Simulation summary

| formula | space group | case | theory | result |
|---|---|---|---|---|
| Cs2 F12 Hg3 Li1 | R-3, rhombohedral | - | r2SCAN | E_form -1.94 eV/atom |
| Au1 Nb3 | P4/mmm, tetragonal | - | r2SCAN | color coordinate L* 81; color coordinate a* -2; CIELAB b* 2; CIELAB chroma C* 3 |
| Sc3Mg2Rh | Cmmm | - | r2SCAN | Vzz at the Rh nucleus 2.04 ×10²¹ V/m²; Rh-site field-gradient asymmetry parameter 0.31 |
| Ir9 Sc1 Ta2 | P4/mmm, tetragonal | - | r2SCAN | bulk modulus B0 316 GPa |
| FeRh5Cu2 | I4/mmm | - | r2SCAN | free-carrier plasma frequency 3.26 eV; r.m.s. Fermi speed 2.41 ×10⁵ m/s; ρ0λ product 12.3 ×10⁻¹⁶ Ω m²; minimum unscreened plasma frequency 3.23 eV; ωp,max 3.32 eV; ρ0λ along the best axis 12.2 ×10⁻¹⁶ Ω m² |
| In9Sn2Bi | P4/mmm | - | r2SCAN | Sn 5p orbital occupancy per atom 2.3; band center ε_5p − EF of occupied Sn states -3.01 eV; Bi 6s orbital occupancy per atom 1.8; band center ε_6s − EF of occupied Bi states -10.61 eV; Bi 6p orbital occupancy per atom 3.0; band center ε_6p − EF of occupied Bi states -2.81 eV |
| Cl6 K1 Mn1 Rb2 | P2_1/c, monoclinic | - | r2SCAN+U+rVV10 | average volume of rubidium atoms by Bader partitioning 28.3 Å³; average volume of potassium atoms by Bader partitioning 20.0 Å³; average volume of manganese atoms by Bader partitioning 9.5 Å³; average volume of chlorine atoms by Bader partitioning 33.5 Å³ |
| F2 O5 Sb4 | P2_1, monoclinic | 121Sb Mössbauer spectrum | r2SCAN+rVV10 | mean isomer shift δ with respect to InSb -4.29 mm/s |
| Pt6 Rh5 W1 | Immm, orthorhombic | - | r2SCAN | NN Rh–Pt separation 2.67 Å; closest Rh–Rh contact distance 2.69 Å; NN W–Rh separation 2.69 Å; closest Pt–Pt contact distance 2.73 Å |
| Ag1 Au8 Zn2 | C2/m, monoclinic | - | r2SCAN | elastic tensor component C46 10.2 GPa |
| Bi3 O7 Ru1 | C222_1, orthorhombic | - | r2SCAN | slope of Eg versus pressure -35.6 meV/GPa; computed ∂Eg/∂(ln V) 4.45 eV; computed slope of the minimum direct gap vs. ln(V/V0) 3.38 eV; d(log moment)/d(log volume) 0.65; bulk modulus 125 GPa |
| ordered CaMg0.8Zn0.2 | P4/mmm, tetragonal | - | r2SCAN | interband imaginary permittivity ε″ at 3 eV 5.3; interband imaginary permittivity ε″ at 5 eV 2.2 |
| C2 Ir1 N7 Sr6 | P2_12_12, orthorhombic | - | r2SCAN | E_form -0.86 eV/atom |
| Mo1 Nb1 W1 | I4mm, tetragonal | - | r2SCAN | color coordinate L* 80; color coordinate a* 3; CIELAB b* -1; CIELAB chroma C* 3 |
| Gd2Ir2O7 | Fd-3m | 193Ir Mössbauer spectrum | r2SCAN | δ(Ir) relative to metallic Ir -1.13 mm/s |
| Al1 Bi2 Sc6 | P-62m, hexagonal | - | r2SCAN | interband imaginary permittivity ε″ at 0.5 eV 18; interband imaginary permittivity ε″ at 0.75 eV 23; interband imaginary permittivity ε″ at 1 eV 22; interband imaginary permittivity ε″ at 1.25 eV 15; interband imaginary permittivity ε″ at 1.5 eV 21; interband imaginary permittivity ε″ at 2 eV 16 |